Compound	System	Theory	Remark	VBM depth below vacuum [eV]
Hf2ZrTi2S10	sheet, +1% uniaxial strain in its plane, at right angles to a shortest lattice vector	DFT (PBEsol)	-	6.1
ZrSSe	sheet, +0.8% biaxial strain in its plane	HSE06@PBE	doubtful	6.3
WS2	sheet	LAK	-	5.9
ordered MoSe0.5S1.5	sheet	DFT (PBEsol)	-	5.8
Mo2SeTe3	sheet, +1% uniaxial strain in its plane, at right angles to a shortest lattice vector	RPBE	doubtful	4.7
In3SbSe6	sheet	HSE03	doubtful	6.0
WSeTe	sheet, +2.4% biaxial strain in its plane	rev-vdW-DF2	doubtful	5.5
ordered Hf0.5Ti0.5SSe	sheet, +6% biaxial strain in its plane	DFT (PBEsol)	doubtful	6.1
bismuth telluride (Bi2Te3)	sheet	DFT (PBEsol)	-	5.4
gallium(II) sulfide (GaS)	sheet, on the lattice of GaSe	DFT (PBEsol)	-	6.1
CaSnF2I2	sheet	DFT-LDA	doubtful	6.0
molybdenum diselenide (MoSe2)	sheet	r2SCAN+rVV10	-	5.6
BiSb3Se4Te2	sheet, -0.8% biaxial strain in its plane	DFT (PBE)	-	5.6
germanium disulfide (GeS2)	sheet	hybrid DFT (HSE06)	-	6.4
indium monosulfide (InS)	sheet, +2.4% uniaxial strain along a shortest lattice vector, other dimensions held	AM05	-	6.2
BeSiCSe	sheet, on the lattice of BeSiCTe	RPBE+D3+SOC	doubtful	5.2
antimony telluride (Sb2Te3)	sheet, +1% biaxial strain in its plane	DFT-LDA	-	5.2
SnGaSbTe4	sheet	BLYP	doubtful: the k-points may have missed a band edge, or a crossing of bands	4.7
platinum ditelluride (PtTe2)	sheet	hybrid DFT (HSE06)	-	5.1
gallium telluride (GaTe)	sheet	PBEsol+D3	-	5.2
Bi2Al2As3I3	sheet	rVV10	doubtful	5.2
CdMg3O4	sheet	hybrid DFT (HSE06)	doubtful	5.8
InSe	sheet, +4% uniaxial strain along a shortest lattice vector	DFT (PBEsol)	-	5.3
molybdenum ditelluride (MoTe2)	sheet, +1% biaxial strain in its plane	hybrid DFT (HSE06)	-	5.3